RuCl2(CO)3(ads) → RuCl(CO)3(ads) + Cl(ads) on Ru(0001) at a Cl precoverage of 3.9 nm⁻², 1.02 nm² cell by harmonic transition-state theory on r²SCAN+rVV10//rev-vdW-DF2 (remark: the same calculation in rev-vdW-DF2 missed its lab check on clean surfaces' barriers; any barrier to entering the layer is left out; may be too fast, as any rise to the separated fragments isn't counted) => log10 of the reaction probability per collision from the gas (300 °C, if the layer doesn't block it) 0.0
CH3CH2I* → CH2CH2I* + H* on Mo(110) precovered with 3.6 PF3/nm², 1.12 nm² cell by harmonic transition-state theory on rev-vdW-DF2 (remark: this method missed its lab check on clean surfaces' barriers; any barrier to entering the layer is left out; the saddle is mainly another motion than the bond's breaking; further bonds break past the saddle) => log10 of the reaction probability per collision from the gas (300 °C, if the layer doesn't block it) 0.0